Calculated properties

F on O's site in amorphous InGaZnO4 of low density (5.24 g/cm³), at an O site originally bonded to Ga at 1.80 Å, Ga at 1.87 Å, Zn at 1.95 Å by HISS (remark: a learned potential made the glass; not checked against measurements; one site in one model; the ion has left its site, so it's more like an interstitial near a neutral vacancy) -> transition level below conduction band (+1/-1) -0.23 eV
F on O's site in amorphous In-Zn oxide (In:Zn = 1:3), at an O site originally bonded to Zn at 1.95 Å, Zn at 2.00 Å, Zn at 2.03 Å, In at 2.05 Å by r2SCAN (remark: a learned potential made the glass; not checked against measurements; one site in one model; in a larger cell the conduction band may take its electrons; includes a lasting rearrangement of the glass) -> transition level below conduction band (+1/-1) -1.59 eV